Computed values

Task: estimate the DFT-r2SCAN result for monoclinic CaP<sub>2</sub>S<sub>6</sub> [C2/c, no. 15].
Answer: n-type DOS effective mass 2.9 m0, effective density of states in the conduction band at 300 K 1.3e+20 cm^-3, splitting between the lowest and second-lowest conduction bands 0.12 eV, effective mass of a hole (m*<sub>h</sub>) 1.9 m0, density-of-states mass m<sub>d</sub>* for holes 2.4 m0 and VB effective density of states at 300 K 9.3e+19 cm^-3

Task: estimate the DFT-r2SCAN result for orthorhombic K<sub>2</sub>ZnH<sub>4</sub> [Pnma, no. 62].
Answer: n-type DOS effective mass 1.6 m0, effective density of states in the conduction band at 300 K 5.3e+19 cm^-3, splitting between the lowest and second-lowest conduction bands 0.00 eV, effective mass of a hole (m*<sub>h</sub>) 2.2 m0, density-of-states mass m<sub>d</sub>* for holes 3.5 m0 and VB effective density of states at 300 K 1.7e+20 cm^-3